DFT results

Na₅SbS₄Br₂ [Amm2] by DFT-PBEsol => max. harvester FoM e31,f²/ε 9.6 GPa
Na3Sb(AsF6)2F6 [P-3] by a symmetry test for piezoelectricity => max. harvester FoM e31,f²/ε 0.0 GPa, hydrostatic piezoelectric coefficient dh 0.0 pC/N, highest piezoelectric charge constant in shear 0.0 pC/N, max. thickness-shear k² 0.0 %
Ca2ScNbO6 [P21/c] by a symmetry test for piezoelectricity => max. harvester FoM e31,f²/ε 0.0 GPa, hydrostatic piezoelectric coefficient dh 0.0 pC/N, highest piezoelectric charge constant in shear 0.0 pC/N, max. thickness-shear k² 0.0 %
Rb₂MgGeCl₆ [R3̄] by a symmetry test for piezoelectricity => max. harvester FoM e31,f²/ε 0.0 GPa, hydrostatic piezoelectric coefficient dh 0.0 pC/N, highest piezoelectric charge constant in shear 0.0 pC/N, max. thickness-shear k² 0.0 %
thallium lead iodide [Cmcm] by a symmetry test for piezoelectricity => max. harvester FoM e31,f²/ε 0.0 GPa, hydrostatic piezoelectric coefficient dh 0.0 pC/N, highest piezoelectric charge constant in shear 0.0 pC/N, max. thickness-shear k² 0.0 %
Cs₃Pb₂F₇ [Pnma] by a symmetry test for piezoelectricity => max. harvester FoM e31,f²/ε 0.0 GPa, hydrostatic piezoelectric coefficient dh 0.0 pC/N, highest piezoelectric charge constant in shear 0.0 pC/N, max. thickness-shear k² 0.0 %
NaHoTi₂O₆ [P2₁/m] by a symmetry test for piezoelectricity => max. harvester FoM e31,f²/ε 0.0 GPa, hydrostatic piezoelectric coefficient dh 0.0 pC/N, highest piezoelectric charge constant in shear 0.0 pC/N, max. thickness-shear k² 0.0 %
rubidium hydride [P6₃/mmc] by a symmetry test for piezoelectricity => max. harvester FoM e31,f²/ε 0.0 GPa, hydrostatic piezoelectric coefficient dh 0.0 pC/N, highest piezoelectric charge constant in shear 0.0 pC/N, max. thickness-shear k² 0.0 %
zirconyl sulfate [P4/nmm] by a symmetry test for piezoelectricity => max. harvester FoM e31,f²/ε 0.0 GPa, hydrostatic piezoelectric coefficient dh 0.0 pC/N, highest piezoelectric charge constant in shear 0.0 pC/N, max. thickness-shear k² 0.0 %
Na₄Mg₅Se₅Cl₄ [I4/mmm] by a symmetry test for piezoelectricity => max. harvester FoM e31,f²/ε 0.0 GPa, hydrostatic piezoelectric coefficient dh 0.0 pC/N, highest piezoelectric charge constant in shear 0.0 pC/N, max. thickness-shear k² 0.0 %
geikielite (magnesium titanate) [R3̄] by a symmetry test for piezoelectricity => max. harvester FoM e31,f²/ε 0.0 GPa, hydrostatic piezoelectric coefficient dh 0.0 pC/N, highest piezoelectric charge constant in shear 0.0 pC/N, max. thickness-shear k² 0.0 %
rhombohedral sodium hexafluoroarsenate [R3̄] by a symmetry test for piezoelectricity => max. harvester FoM e31,f²/ε 0.0 GPa, hydrostatic piezoelectric coefficient dh 0.0 pC/N, highest piezoelectric charge constant in shear 0.0 pC/N, max. thickness-shear k² 0.0 %
Rb₂W₄O₁₃ [Cmm2] by DFT-r2SCAN => max. harvester FoM e31,f²/ε 15.8 GPa